Calculated properties

Ag(111) surface carrying 6.9 adsorbed chlorine atoms per nm², with no termination before adsorption, reaction Cl(g) → Cl(surface), 0.86 nm² surface cell; r2SCAN+rVV10 (remark: this method missed its lab check); cumulative average reaction energy up to this coverage, starting from zero: -3.14 eV
aqueous cleavage of the Si-C bond of Si(OH)3-C≡CH (a cluster model of a low-k film, as made or after a plasma) by HF2⁻, 3 additional explicit water molecules, 1 M etchant, associative mechanism; PBE0-D3(BJ)/SMD//B3LYP-D4 (remark: this method missed its lab check); complexation free energy at 25 °C (reactant complex minus separated reactants): 1.2 kJ/mol; first transition-state free energy referenced to the reactants at infinite separation (silicon–fluorine bond formation, 25 °C): 51.4 kJ/mol; Gibbs free energy of the first intermediate (adduct) relative to the separated reactants at 25 °C: 29.2 kJ/mol; Gibbs energy of the second transition state relative to the separated reactants (Si-C breaks, 25 °C): 60.0 kJ/mol; ΔG of the second intermediate vs. separated reactants (bond broken, new group bound to the center, 25 °C): 27.0 kJ/mol; relative free energy of TS3 (2 H transfers, 25 °C, isolated reactants = 0): 32.4 kJ/mol
HfZrO4 (space group Pc), Cu on Hf's site, net spin 3 μB at charge 0 and 2 μB at charge -1; r2SCAN (remark: the same atoms are lower as another defect; the spin is unsure); mass-weighted atomic displacement between the relaxed 0 and -1 charge states: 2.72 amu^½ Å; largest shift in atomic position between the relaxed 0 and -1 charge states: 0.17 Å
amorphous Al2O3 with 7.2 OH per 100 Å² of surface, reaction O-H* + Mo(NtBu)2(NMe2)2 → O-Mo(NtBu)2(NMe2)* + HNMe2 (Mo(NtBu)2(NMe2)2 = bis(tert-butylimido)bis(dimethylamido)molybdenum) at a full inhibitor layer of ethanol (bound by EtOH + OH* → C2H5O* + H2O; 5.4 per nm²), 1.11 nm² supercell; HSE06-D3(BJ)//r2SCAN+rVV10 (remark: not checked against measurements; a surface atom is drawn up, over an unknown barrier; an unconfirmed saddle; crowded by its periodic images; one patch of a glass that a learned potential made; the slab has a lower form); transition-state energy relative to the adsorbed state: 2.92 eV
H2O2 on a free-standing WSe2 monolayer, not dissociated, surface concentration 0.66E14 cm-2; r2SCAN+rVV10 (remark: not checked against measurements); E_ad (negative values indicate attraction to the surface): -0.23 eV
4H-SiC(0001), with one H on each top Si atom, after replacing 12.2 H per nm² by F, removal of one surface atom as CF4(g), 0.98 nm² surface cell; rev-vdW-DF2//r2SCAN+rVV10 (remark: not checked against measurements; a rebuilt layer, which a real surface needn't reach; an upper bound; on the hexagonally stacked one of this polytype's two terraces); lowest-energy removal cost among the sites examined, any ligands taken off the surface: 14.20 eV
RuAl (space group Pm-3m), randomly placed S atoms on Al sites, 11.8 per 100 lattice sites, or 24% of the Al sites; PBEsol; electronic density of states at the Fermi energy, N(E_F): 0.35 states/(eV atom)
*Al(CH3)Cl → *Al(CH3) + *Cl on the Al/Rh-terminated RhAl(110) facet; rev-vdW-DF2 (remark: this method puts whole depositions too far uphill); surface reaction energy ΔE, each adsorbate in its own cell: -0.06 eV
transfer of an hfac ligand from adsorbed Zn(C2H5)(hfac) to the Ir(111) surface to leave adsorbed Zn(C2H5), hfac: hexafluoroacetylacetonate; rev-vdW-DF2 (remark: this method missed its lab check); forward activation barrier from the adsorbed reactant: 0.37 eV; E_a,app (from the gas-phase reactant): -2.21 eV
decomposition of surface-bound CH3C(CH2)OH to surface-bound CH3C(CH)OH and hydrogen adatom on Mo(110); rev-vdW-DF2 (remark: this method missed its lab check); forward activation barrier from the adsorbed reactant: 0.42 eV; E_a,app (from the gas-phase reactant): -1.47 eV
InP (F-43m) with C on 3.7% of the P sites (7.3×10²⁰ cm⁻³), periodic array of neutral dopants, at the undoped r2SCAN+rVV10 lattice, no spin-orbit coupling; r2SCAN (remark: not checked against measurements); valence band maximum minus Fermi energy for the pristine crystal with an equal number of holes in the rigid-band picture: 0.196 eV; Fermi-level DOS of the undoped crystal in the rigid-band approximation (RBA) at the same hole density p: 5.7e+21 per eV per cm³
amorphous In-Ga-O with In:Ga = 1:2, O atom (neighbours Ga at 1.86 Å (which has 4 O), Ga at 1.91 Å (4 O), Ga at 2.04 Å (4 O); 2.67 Å from the defect) at an O vacancy holding one H (charge 0; as H on metal; the missing O was bonded to 2 In and 1 Ga; nearest metals In at 1.8 Å, Ga at 1.9 Å, In at 2.4 Å, Ga at 3.2 Å and Ga at 3.3 Å); r2SCAN (remark: a learned potential made the glass; it may ionize in a larger cell; this form is never the stable one in HSE06); s-projected atomic spin population (PAW sphere): 0.006 electrons; atomic p spin population (PAW sphere): 0.033 electrons
Ar + Cd system (two neutral atoms in free space), lowest-energy state found, separate α and β spatial orbitals; scalar-relativistic r2SCAN; net number of unpaired electrons at 1.4 Å: 0.00; net number of unpaired electrons at 1.5 Å: 0.00; net number of unpaired electrons at 1.6 Å: 0.00; net number of unpaired electrons at 1.8 Å: 0.00; net number of unpaired electrons at 2 Å: 0.00; net number of unpaired electrons at 2.2 Å: 0.00
adsorbate-free Cu (111) facet, surface Cu atom (bonded to 9 Cu, and to N of the adsorbate; 0.2 Å above the adsorbate-free surface's top heavy atom) beside intact adsorbed pyridine, coverage = 1.14/nm2; RPBE ΔSCF on r2SCAN+rVV10 geometries (remark: its lab check passed, but had no case like this); Cu 2p3/2 core-level binding energy (CLBE, Fermi-level reference, aligned to one measured peak): 932.54 eV; E_B(Cu 2p3/2) − E_B(substrate Cu 2p3/2): -0.27 eV
molecular O2 interstitial defect in amorphous InZnO (In/Zn = 1/5), averaged over sites bordering voids; r2SCAN (remark: a learned potential made the glass; not checked against measurements, and a related check on crystals missed; the sites that gave a value needn't be typical); (2-/0) defect level below the bottom of the conduction band: 0.46 eV; (-/0) defect level below the bottom of the conduction band: 0.75 eV
wurtzite gallium nitride (space group P6_3mc, hexagonal), As_N-P_N pair, defect charge of 0; r2SCAN (remark: such values missed their lab check); initial-state N 1s BE shift vs. pristine bulk (one atom, 3.6 Å from defect center): -0.01 eV; initial-state ΔE_B(N 1s) w.r.t. perfect crystal (avg. of 3 atoms at r = 4.3 Å from defect center, lower-valued of 2 site types at this r): -0.02 eV; average initial-state N 1s core-level shift (CLS, binding-energy scale) from pristine bulk for 2 atoms in the shell 4.3 Å from the defect center, higher in value of the shell's 2 environments: 0.01 eV; initial-state N 1s BE shift vs. pristine bulk (one atom, 4.9 Å from defect center): -0.06 eV
amorphous In-Ga-Zn-O (In:Ga:Zn = 3:2:1), O atom (bonded to 1 In, 1 Ga and 1 Zn; 3.79 Å from the defect) at an O vacancy (charge +2; the missing O was bonded to 2 In and 1 Zn; nearest metals In at 2.3 Å, In at 2.6 Å, Zn at 2.8 Å, Ga at 2.9 Å and Ga at 3.4 Å); HSE06 on r2SCAN geometries (remark: such values missed their lab check; a learned potential made the glass); C_Q(¹⁷O): -3.75 MHz
single Ag adatom on a pseudomorphic Ag monolayer on Pt(111); transition-state theory on r2SCAN+rVV10 with PBEsol's prefactor (remark: not checked against measurements; the slab's magnetism may be an artefact; the added element's arrangement is assumed; only a scale, as the barrier is under 3 kT); single-path hopping rate in the most favourable direction at 25 °C: 1.5e+11 s⁻¹; single-path hopping rate in the most favourable direction at 100 °C: 2.4e+11 s⁻¹; single-path hopping rate in the most favourable direction at 250 °C: 3.9e+11 s⁻¹; single-path hopping rate in the most favourable direction at 400 °C: 5.1e+11 s⁻¹
initially bare amorphous HfO2 surface at an adsorbed HF coverage of 2.5 nm⁻², removal of one surface atom as H2O(g), 1.20 nm² surface cell; RPBE//r2SCAN+rVV10 (remark: not checked against measurements; a rebuilt layer, which a real surface needn't reach; an upper bound; one patch of a glass that a learned potential made); lowest-energy removal cost among the sites examined, any ligands taken off the surface: 1.51 eV
3R-tantalum carbosulfide, cell and coordinates from the r²SCAN meta-GGA; r2SCAN + spin-orbit coupling (remark: without dispersion, so weakly bound layers or chains may lie too far apart); areal ballistic conductance for transport normal to the (0001) plane: 0.0899 ×10¹⁵ S/m²; areal ballistic conductance for transport normal to the (10-10) plane: 0.469 ×10¹⁵ S/m²; areal ballistic conductance for transport normal to the (11-20) plane: 0.473 ×10¹⁵ S/m²; areal ballistic conductance for transport normal to the (10-11) plane: 0.468 ×10¹⁵ S/m²
nitrogen-on-oxygen substitutional defect in InGaZnO4 (amorphous, low density, 5.24 g/cm³), average over sites; r2SCAN (remark: a learned potential made the glass; not checked against measurements, and a related check on crystals missed; a single hole may be bound too weakly); (0/+) defect level below the bottom of the conduction band: 1.22 eV; (-/0) defect level below the bottom of the conduction band: 0.50 eV; (0/+) defect level above the top of the valence band: 0.17 eV; (-/0) defect level above the top of the valence band: 0.89 eV
amorphous TiO2 with 4.1 OH per 100 Å² of surface, (1,3-cyclohexadiene)(p-cymene)ruthenium adsorbed, 1.46 nm² supercell; transition-state theory on rev-vdW-DF2//r2SCAN+rVV10 (remark: not checked against measurements; one patch of a glass that a learned potential made); Arrhenius activation energy of molecular desorption at 250 °C: 1.00 eV; log10 of the molecular desorption rate constant in s⁻¹ at 150 °C: 6.6; log10 of the molecular desorption rate constant in s⁻¹ at 250 °C: 9.0; log10 of the molecular desorption rate constant in s⁻¹ at 350 °C: 10.5; log10 of the molecular desorption rate constant in s⁻¹ at 450 °C: 11.6
NMe3 adsorbed on bare NiSi(010), in the setting Pnma, whose b is the shortest axis, not dissociated, surface concentration 0.89E14 cm-2; rev-vdW-DF2 (remark: not checked against measurements; the thin slab distorts); E_ad (negative values indicate attraction to the surface): -1.35 eV
La6Ge3I5 (space group C2/m, monoclinic), r2SCAN-relaxed structure, b < c < a; PBEsol (remark: without dispersion, so weakly bound layers or chains may lie too far apart); resistivity times electron mean free path (same λ for all states, from the directional mean of the conductivity): 70.1 ×10⁻¹⁶ Ω m²